AA-stacked parallel bilayer of GaSe (AbbA AbbA), compressive normal stress of 8 GPa across the layers, letters run bottom to top, capital letters denote anions by optB86b-vdW (remark: not checked against measurements; sensitive to the choice of valence shells) -> energy or enthalpy relative to AbbA BccB stacking 469.01 meV per unit cell, interlayer separation measured between the facing planes of atoms 3.209 Å